1. aqueous conversion of [LaBr(H2O)7]²⁺ (square antiprismatic, singlet) to [LaBr(H2O)9]²⁺ (bicapped square antiprismatic, singlet), any H2O consumed or released counted as liquid water: PBE0-D3(BJ)/SMD//B3LYP-D4 with no outer waters (remark: not checked against measurements) standard free energy change ΔG° at 25 °C 22.1 kJ mol⁻¹
2. transition state in the aqueous cleavage of the Ge-H bond of GeH3-H by HF with H3O⁺, 3 further explicit waters, etchant at 1 mol/L, its parts already together, direct path with no adduct; at this point: Ge-F forms, Ge-H breaks and 3 H transfers: B3LYP-D4/C-PCM Ge-H bond distance (bond to the leaving group) 1.770 Å, absolute value of the imaginary frequency 887 cm^-1, bond-forming Ge–F distance 2.121 Å, ∠(forming bond, bond to LG) 178 degrees